DFT results

Ni₉Al₂Sn (space group P4/mmm, no. 123) was studied in r2SCAN meta-GGA, where its N_3d(EF) of Ni in states/(eV·Ni atom) equals 0.67, its N_3p(EF) of Al in states/(eV·Al atom) equals 0.13, its N_5s(EF) of Sn in states/(eV·Sn atom) equals 0.075 and its N_5p(EF) of Sn in states/(eV·Sn atom) equals 0.16.
HfZrBiP (space group P6₃mc, no. 186) was studied in r2SCAN meta-GGA, where its 5d-projected electron count per Hf site in the occupied bands equals 3.2, its DOS-weighted average of E − EF over occupied Hf 5d states equals -2.82 eV, its 4d-projected electron count per Zr site in the occupied bands equals 3.2, its DOS-weighted average of E − EF over occupied Zr 4d states equals -2.58 eV, its 6s-projected electron count per Bi site in the occupied bands equals 1.6 and its DOS-weighted average of E − EF over occupied Bi 6s states equals -11.19 eV.
Pr2ZrSe5 (space group Pnma) was studied in r2SCAN meta-GGA, where its hole effective mass along [001] equals 0.36 m_e, its b-axis hole effective mass equals 0.59 m_e and its m*h,a equals 0.91 m_e.
Ni₅FeO₄(BO₃)₂ (space group Pmc2₁, no. 26) was studied in r2SCAN+U shifted to the HSE06 gap, where its refractive index at 589 nm for light polarized along a equals 1.98, its index of refraction for b-polarized light (589 nm) equals 2.72 and its real part of the refractive index for E ∥ c at 589 nm equals 2.17.
Ni₃Pt₂Al₄ (space group C2/m, no. 12) was studied in r2SCAN meta-GGA, where its ρ × λ (worst axis) equals 15.7 ×10⁻¹⁶ Ω m².
Within r2SCAN meta-GGA, LaCu₂In (space group Fm3̄m, no. 225) is found to have an average Bader volume per La atom of 21.0 Å³, an average Bader volume per Cu atom of 18.1 Å³ and an average Bader volume per In atom of 23.2 Å³.
Within r2SCAN meta-GGA, V3MoMn4 (space group Pmmm) is found to have a spontaneous magnetization of 0.20 T and a P(EF) of 12 %.
C₃₄H₂₀CaO₈ (space group P1̄, no. 2) was studied in r2SCAN+rVV10, where its hole effective mass mh* at 2° from [100] equals 5.1 m_e and its hole mass 8° off the c-axis equals 48 m_e.